| crystal | symmetry | method | volume per atom [A^3/atom] |
|---|---|---|---|
| BaPb3 | P63/mmc | r2SCAN+rVV10 | 33.5 |